First-principles data

With HSE06, we obtain for Au8Cu3Mn (C2/m) (remark: doubtful: the cell and its end members may not have kept one structure) a mixing energy relative to Au2Cu and Au2Mn in the I4/mmm structure of 10.98 meV atom⁻¹.